Task: estimate the r2SCAN+rVV10 result for an I4/mmm MoSi2(001)/P6_3mc GaN(10-10) junction (remark: this method failed a lab check: work of separation).
Answer: work of separation 2.80 J/m²

Task: estimate the r2SCAN+rVV10 result for I4/mmm OsAl2(001) on I4/mmm Sr3Ti2O7(001).
Answer: work of separation 1.35 J/m² and shortest distance across 1.81 Å

Q: What does r2SCAN+rVV10 give for Pm-3m Ca3BiN(110) on F-43m InAs(110)?
A: The work of separation is 0.751 J/m², the shortest distance across is 2.19 Å and the interface dipole is -2.67 eV.

Q: What does r2SCAN+rVV10 give for a C2/m Ga4GeO8(20-1)/P6_3/m Ca5P3O12F(0001) junction?
A: The work of separation is 0.760 J/m², the shortest distance across is 1.94 Å and the interface dipole is 1.66 eV.

Q: What does r2SCAN+rVV10 give for an I4/mmm Sr4As2O(001)/Pm-3m RbGeI3(110) junction?
A: The work of separation is 0.267 J/m², the shortest distance across is 3.25 Å and the interface dipole is -0.772 eV.

Task: estimate the r2SCAN+rVV10 result for a Pnma PtGe(001)/P6_3/mmc Mg(0001) junction, lattice match 2.
Answer: work of separation 1.82 J/m², shortest distance across 2.56 Å and contact potential 0.937 eV

Q: What does r2SCAN+rVV10 give for a Fm-3m Pt(100)/Pm-3m Sc3InN(100) junction?
A: The work of separation is 5.05 J/m², the shortest distance across is 2.15 Å and the contact potential is 2.44 eV.

Q: What does r2SCAN+rVV10 give for a Fm-3m CaS(100)/R-3m Ba2NF(10-14) junction?
A: The work of separation is 0.922 J/m², the shortest distance across is 2.46 Å and the interface dipole is 2.02 eV.

Q: What does r2SCAN+rVV10 give for Pm-3m SrZrO3(110) on Fm-3m RbBr(110)?
A: The work of separation is 0.471 J/m², the shortest distance across is 2.77 Å and the interface dipole is 0.960 eV.

Task: estimate the r2SCAN+rVV10 result for a film of Ta(110) on Ti-ended Ti2AlC(0001).
Answer: work of separation 4.86 J/m², work of adhesion (at most twice the metal's surface energy) 4.86 J/m², contact angle 45.7 degrees and spacing 2.50 Å

Q: What does r2SCAN+rVV10 give for an Ibam SiSe2(100)/Pbca HfO2(011) junction?
A: The work of separation is 0.285 J/m², the shortest distance across is 2.83 Å and the interface dipole is -0.381 eV.

Q: What does r2SCAN+rVV10 give for a R-3c LaAlO3(11-20)/I4_1/a CaMoO4(001) junction, lattice match 2?
A: The work of separation is 0.973 J/m², the shortest distance across is 1.92 Å and the interface dipole is 0.268 eV.

Q: What does r2SCAN+rVV10 give for a Fm-3m PbS(111)/P6_3mc CdSe(10-10) junction?
A: The work of separation is 0.565 J/m², the shortest distance across is 2.61 Å and the interface dipole is -1.14 eV.

Q: What does r2SCAN+rVV10 give for I41/amd ScVO4(101) on I-42d CuInSe2(103)?
A: The work of separation is 0.763 J/m², the shortest distance across is 2.24 Å and the interface dipole is -1.54 eV.

Task: estimate the r2SCAN+rVV10 result for an I4/mcm Nb5Si3(110)/Pbcn Mo2C(010) junction.
Answer: work of separation 5.53 J/m², shortest distance across 2.18 Å and contact potential -0.366 eV

Task: estimate the r2SCAN+rVV10 result for a F-43m BN(111)A/R-3c Ga2O3(0001) junction, lattice match 2.
Answer: work of separation 3.43 J/m², shortest distance across 1.65 Å and interface dipole 0.972 eV